Calculated properties

According to HSE06, L21 AlFe2V has a calculated lowest direct bandgap of 1.405 eV.
According to r2SCAN+rVV10, the thorium titanium oxide ThTi2O6 (C2/c, monoclinic) (uniaxial [010] strain of +0.5%) has a calculated lowest direct bandgap of 3.824 eV.
At the HSE06@PBE level, AlAs4BGa2 (Pm, monoclinic) shows a calculated lowest direct bandgap of 1.302 eV.
According to WC, wurtzite GaN (strained +3.6% in shear between [0001] and [11-20]) has a calculated lowest direct bandgap of 1.552 eV. When unstrained GaN (2H, P63mc) is measured, the band gap is 3.44 eV (direct).
At the r²SCAN level, the potassium tin oxide K4SnO4 (P-43m, cubic) shows a calculated lowest direct bandgap of 3.287 eV.
According to PBEsol, BeZnO2 (P3m1) has a calculated lowest direct bandgap of 2.084 eV.
According to GW (G0W0@PBE), ClLiPY (R3m, rhombohedral) (biaxial ε∥ = +2.25%, (0001) plane) has a calculated lowest direct bandgap of 3.402 eV.
At the PBE+D3(BJ) level, a free-standing 2D crystal of BiSbSe2Te shows a calculated lowest direct bandgap of 1.251 eV.